DFT results

At the HSE06 level, Au1 Ni1 Ti2 (No. 99) shows a Debye temperature from elastic wave velocities of 353.8 K.
At the LDA level, Al1 Ir2 Ti1 (No. 139) shows a Debye temperature from elastic wave velocities of 429.9 K.
According to PBEsol, C1 N2 Rb2 (No. 12) has a Debye temperature from elastic wave velocities of 212.8 K.
According to PBEsol, Ag4 Ca1 Li2 Sr5 (No. 12) has a Debye temperature from elastic wave velocities of 180.1 K.
According to PBEsol, N1 V1 W1 (No. 156) has a Debye temperature from elastic wave velocities of 469.5 K.
According to PBEsol, La6 N2 S1 Se3 (No. 5) has a Debye temperature from elastic wave velocities of 303.6 K.
According to r2SCAN, CaAgPO4 (I-4) has a Debye temperature from elastic wave velocities of 184.0 K.
According to PBEsol, Si6 Ta1 Ti1 Zr1 (No. 3) has a Debye temperature from elastic wave velocities of 616.9 K.
According to PBEsol, Fe1 Nb1 V1 (No. 74) has a Debye temperature from elastic wave velocities of 416.8 K.
According to PBEsol, Ag1 In1 Mg1 S3 (No. 8) has a Debye temperature from elastic wave velocities of 231.9 K.
According to PBEsol, Ir2 V1 Zn1 (No. 123) has a Debye temperature from elastic wave velocities of 364.3 K.
At the SOGGA level, K1 Na1 P2 Zn2 (No. 164) shows a Debye temperature from elastic wave velocities of 363.1 K.
According to PBEsol, Cd3Mg3S2Se4 (P3m1) has a Debye temperature from elastic wave velocities of 216.4 K.
According to optB88-vdW, Cd1 Li1 P1 Te4 (No. 82) has a Debye temperature from elastic wave velocities of 140.9 K.
Measurements on La2 Te3 (Th3P4 type, I-43d) find a Debye temperature of 190 K (calorimetric, from heat capacity at 70 K). At the PBEsol level, La2 Te3 (No. 167) shows a Debye temperature from elastic wave velocities of 113.5 K.
At the PBEsol level, Au2 Pd1 Zn1 (No. 99) shows a Debye temperature from elastic wave velocities of 202.4 K.